DFT results

[r2SCAN+rVV10] Si(100)-(2×1), with one H on each dimer atom, reaction Si-H* + Hf(NEtMe)4 → Si-NEtMe* + HfH(NEtMe)3 (ligand's swap with surface hydrogen), 1.18 nm² cell (remark: not checked against measurements; crowded by its periodic images): Ea from the adsorbed state = 0.96 eV, transition state energy with respect to the isolated reactants = 0.13 eV, reverse activation barrier measured from the adsorbed final state = 0.54 eV
[optB88-vdW//r2SCAN+rVV10] amorphous SiO2 with 4.1×10¹⁴ OH/cm², reaction BuCCH → C6H9* + H* (by C-H scission, opening one of the surface's Si-O bonds; BuCCH = 1-hexyne), 1.45 nm² cell (remark: r2SCAN+rVV10 missed its lab check on barriers; a higher saddle may lie on the way; one patch of a glass that a learned potential made; the slab has a lower form): activation barrier relative to the adsorbed state = 2.26 eV, TS energy relative to separated reactants = 1.12 eV